Computed values

At the PBEsol ΔSCF on r²SCAN geometries level, a pair made of Ga-site Sn and a vacant Zn site in InGaZnO4 (P2/m, no. 10) (Ga and Zn ordered in rows, charge -1, atom: O with 1 Ga at 1.85 Å, 1 Zn at 1.95 Å and 1 Sn at 2.04 Å, 2.0 Å from the defect) (remark: such values missed their lab check) shows an oxygen 1s core-electron binding energy minus its value at the same site in the defect-free lattice of -0.39 eV and an O 1s XPS chemical shift vs. the mean of all oxygen sites in the defect-free crystal of -0.29 eV.